First-principles data

According to TPSS, RhPt (space group P6̄m2) (at 8 GPa) has a density of states within about 0.2 eV of the Fermi level of 1.921 states/eV per atom and a mean Fermi velocity of 3.324 10⁵ m/s.